Simulation summary

1. C(ads) on Ir(111) with an existing CO coverage of 3.9 nm⁻², cell cross-section 1.03 nm^2: rev-vdW-DF2 shortest bond from adsorbate C to surface Ir 1.94 Å